formula	method	specific interfacial energy [J/m²]
Nb–ZnSe(001) interface	DFT-r2SCAN	0.32